First-principles data

In2Al2AsSb3 in P1 by PET-OMAD-S+D3(BJ) (machine-learned potential) (remark: without LO-TO splitting) -> highest Γ-point phonon frequency 327 cm^-1
La2Fe3 in P-3m1 by PBEsol (remark: without LO-TO splitting) -> highest Γ-point phonon frequency 278 cm^-1